Calculated properties

[r2SCAN] TaN in P-62m, P trapped at a vacancy of Ta, the lowest of the inequivalent Ta sites, P next to 3 N: P vibrational energy ħω (lowest of three modes, frozen host lattice) = 43 meV, intermediate ħω of the three localized P modes in a rigid host lattice = 43 meV, highest vibrational mode energy ħω of P (host atoms fixed) = 52 meV